cubic SrCo4As12 (Im-3, no. 204) | r²SCAN | arsenic electric field gradient (EFG) asymmetry parameter 0.49 | abs(C_Q) for As 92.2 MHz | highest pure quadrupole resonance frequency of arsenic 47.9 MHz
tetragonal Ni2CuIn (I4/mmm, no. 139) | r²SCAN | In 5p orbital occupancy per atom 2.6 | In 5p-band center vs. E_F (occupied states) -3.85 eV
orthorhombic Mg6RhIr (Pmm2, no. 25) | r²SCAN | DOS(E_F) (with SOC) 0.39 per eV per atom | cohesive energy including spin-orbit coupling 3.04 eV/atom
NaPuF5 (P-1) | r²SCAN+U | energy above hull (E_hull) 61 meV per atom | calculated density 6.14 g/cm3